formula & symmetry & theory & remark & formation energy [eV per atom] \\
\hline
Al2 Co2 Cu1 Ir1 Mn2 & I222, #23 & vdW-DF2 & doubtful: it includes the strain energy of another functional's geometry & -0.3 \\
Ag2 Au1 Ga6 Ni3 Pd3 & R3, #146 & r2SCAN meta-GGA & - & -0.3 \\
Ag1 Br3 Fr4 & Cmmm, #65 & r2SCAN meta-GGA & - & -1.5 \\
Ni3Pt4Cu & P4/mmm & r2SCAN meta-GGA & - & -0.1 \\